First-principles data

Crystal & Case & Theory & Remark & Common logarithm of the rate constant of the back reaction in s⁻¹ per site, at 300 °C and unit coverages \\
\hline
elementary step MoCl₅(ads) + SiI₃(ads) → MoCl₄(ads) + SiClI₃(ads) on Si-terminated hexagonal MoSi₂(10-11) & - & harmonic transition-state theory on r2SCAN+rVV10//rev-vdW-DF2 & the same calculation in rev-vdW-DF2 missed its lab check on barriers; the surface itself rearranges; the path may rise further; a much lower path may exist; only an estimate, as no saddle converged & 3.3 \\
surface reaction SiH₃Cl* → SiH₃* + Cl* on silicon-terminated TaSi₂(10-12) precovered with 3.9 N(CH₃)₂/nm² & cell cross-section 1.53 nm^2 & harmonic transition-state theory on rev-vdW-DF2 & this method missed its lab check on clean surfaces' barriers; the surface itself rearranges; the layer rearranges into a higher form than its reference, and a lower one may exist & -0.4 \\
HCOOH* → COOH* + H* on Ru(10-15) precovered with 2.2 tmm nm⁻² & 1.35 nm² cell, tmm: trimethylenemethane & harmonic transition-state theory on RPBE//rev-vdW-DF2 & the layer rearranges into a lower form than its reference; the layer has a lower arrangement that the search missed; the barrier may be too high, as the path starts above the reactants' lowest state; counts from the reactant's rearranged layer; the top may be too high, as its layer is in a higher form than the reactant's; the search may have missed a lower arrangement of the layer & 3.2 \\
the reaction Rh(cyclo[C(CHCH3)CHCHCHCH])* → Rh* + cyclo[C(CHCH3)CHCHCHCH]* on Rh(100) & - & harmonic transition-state theory on rev-vdW-DF2 & this method missed its lab check on barriers; DFT didn't follow the whole path & 6.6 \\